According to strained cells' levels (r²SCAN, without spin-orbit coupling), pyrite-type CdSe2 (temperature: 600, bands: hse06, carriers: holes, doping: 19) has a DP constant for holes of 2.5 eV.